First-principles data

* clean (2×2)-reconstructed GaAs(111)A surface, neutral Bi atom on As's site, periodic surface cell, 1.66 nm²: ωB97M-V//r²SCAN+rVV10 (remark: r2SCAN+rVV10 missed its lab check) segregation energy from the sixth atomic layer to the second atomic layer (a fourfold site) (negative if favourable) -0.36 eV, segregation energy from the sixth atomic layer to the second atomic layer (a threefold site) (negative if favourable) -0.57 eV, segregation energy from the sixth atomic layer to the fourth atomic layer (negative if favourable) -0.10 eV